{"formula": "NbAs2Se2", "sg": "R-3m", "xc": "rev-vdW-DF2", "net magnetization [μB per atom]": 0.0}
{"formula": "BaSiC", "sg": "F-43m", "xc": "r²SCAN", "net magnetization [μB per atom]": 0.2}
{"formula": "rhombohedral indium gallium oxide InGaO3", "sg": "R-3, no. 148", "xc": "r²SCAN", "net magnetization [μB per atom]": 0.0}
{"formula": "tetragonal Li3Be3As2P", "sg": "P4/nmm, no. 129", "xc": "r²SCAN", "net magnetization [μB per atom]": 0.0}
{"formula": "cubic sodium aluminum chromium oxide NaAlCr4O8", "sg": "F-43m, no. 216", "xc": "r2SCAN+U", "net magnetization [μB per atom]": 0.0}
{"formula": "Nd2Zn6SnGe2", "sg": "Amm2", "xc": "r²SCAN", "remark": "4f moments left out", "net magnetization [μB per atom]": 0.0}
{"formula": "tetragonal strontium nickel oxide Sr3Ni2O6", "sg": "I4/mmm, no. 139", "xc": "r²SCAN", "net magnetization [μB per atom]": 0.0}
{"formula": "hexagonal Ca4Tm9H4O8F15", "sg": "P63mc, no. 186", "xc": "r²SCAN", "remark": "4f moments left out", "net magnetization [μB per atom]": 0.0}
{"formula": "Ba2Pd2Au", "sg": "Cmce", "xc": "r²SCAN", "net magnetization [μB per atom]": 0.0}
{"formula": "hexagonal calcium yttrium silicide CaYSi4", "sg": "P6/mmm, no. 191", "xc": "GGA-PBEsol", "net magnetization [μB per atom]": 0.0}
{"formula": "monoclinic Ba4Bi2ScTaO12", "sg": "P2/m, no. 10", "xc": "r²SCAN", "net magnetization [μB per atom]": 0.0}
{"formula": "rhombohedral SnSe (tin(II) selenide)", "sg": "R-3m, no. 166", "xc": "HSE", "net magnetization [μB per atom]": 0.0}